Calculated properties

With r2SCAN+rVV10 with HSE06 band edges, we obtain for Fd-3m YRh2(111) on P-3m1 La2O3(0001) (remark: this method failed a lab check: a barrier's change between two metals on one substrate) an n-type Schottky barrier height of 1.51 eV and a p-type Schottky barrier height of 3.76 eV.
With r2SCAN+rVV10, we obtain for P4/nmm PbBrF(001) on Pnma LaAsTe(101) a work of separation W_sep of 0.406 J/m2, a minimum atom–atom distance between film and substrate of 3.01 Å and an interfacial dipole shift of 0.441 eV.
Calculations on hexagonal MoS₂(0001)/cubic SrN₂O₆(111) with r2SCAN+rVV10 yield a work of separation W_sep of 0.201 J/m2, a minimum atom–atom distance between film and substrate of 3.08 Å and an interfacial dipole shift of 0.00522 eV.
Calculations on cubic BAs(110)/tetragonal Ga₂AsP(100) [zincblende (110)] with r2SCAN+rVV10 with HSE06 band edges yield a band offset VBM(BAs) − VBM(Ga₂AsP) of 0.125 eV and a band offset CBM(BAs) − CBM(Ga₂AsP) of 0.119 eV.
Calculations on tetragonal Nd₂O₂Te(103)/cubic AlAs(110) with r2SCAN+rVV10 yield a work of separation W_sep of 0.827 J/m2, a minimum atom–atom distance between film and substrate of 1.80 Å and an interfacial dipole shift of -1.17 eV.
With r2SCAN+rVV10 with HSE06 band edges, we obtain for Fd-3m CoAl2O4(110) on P-4m2 CdZnTe2(100) [zincblende (110)] a band offset VBM(CoAl₂O₄) − VBM(CdZnTe₂) of -1.79 eV and a band offset CBM(CoAl₂O₄) − CBM(CdZnTe₂) of 1.77 eV.
Calculations on B32 LiGa(111)/cubic K₂O(111), coincidence cell 3 with r2SCAN+rVV10 (remark: this method failed a lab check: work of separation) yield a work of separation W_sep of 0.831 J/m2.
With r2SCAN+rVV10 with HSE06 band edges, we obtain for Fm-3m PbS(111) on P63/mmc Li3P(0001) a band offset VBM(PbS) − VBM(Li₃P) of 0.177 eV and a band offset CBM(PbS) − CBM(Li₃P) of -0.665 eV.
With r2SCAN+rVV10, we obtain for tetragonal CuAl₂(110)/cubic YN(100) a minimum atom–atom distance between film and substrate of 1.91 Å and an interfacial dipole shift of 1.97 eV.
With r2SCAN+rVV10, we obtain for Bi2Te2S on BiOBr an interlayer binding energy per unit area of 12.1 meV/Å², a vertical distance between the layers of 3.60 Å and a dipole-induced potential step at the interface of 0.0555 eV.
With r2SCAN with HSE06 band edges, we obtain for Si(110) covered by LaSi an n-type Schottky barrier height of 0.512 eV and a p-type Schottky barrier height of 0.607 eV.
With r2SCAN+rVV10, we obtain for orthorhombic Si₂N₂O(110)/rhombohedral Ga₂O₃(011̄2) a work of separation W_sep of 3.00 J/m2, a minimum atom–atom distance between film and substrate of 1.67 Å and an interfacial dipole shift of 0.822 eV.
Calculations on cubic MgSe(100)/cubic GaAs(110) with r2SCAN+rVV10 with HSE06 band edges yield a band offset VBM(MgSe) − VBM(GaAs) of -1.25 eV and a band offset CBM(MgSe) − CBM(GaAs) of -0.0156 eV.
With r2SCAN+rVV10, we obtain for the Nb(110)/monolayer PdSe₂ contact (remark: the sheet didn't stay whole) an unrelaxed interfacial cleavage energy of 4.97 J/m2, a vertical distance between the monolayer and the surface of 2.03 Å, a WF of the contact of 4.69 eV and a shift of the vacuum level caused by the 2D overlayer of 0.608 eV.
As measured, PbBi2Nb2O9 (Cmc21) has an optical gap of 2.88 eV. With DFT (r2SCAN), we obtain for Aurivillius-phase lead bismuth niobate (Cmc2₁, orthorhombic) a calculated electronic band gap of 2.70 eV.
Calculations on rhombohedral RhF₃(101̄4)/cubic SrF₂(110) with r2SCAN+rVV10 yield a work of separation W_sep of 1.66 J/m2, a minimum atom–atom distance between film and substrate of 1.96 Å and an interfacial dipole shift of 2.29 eV.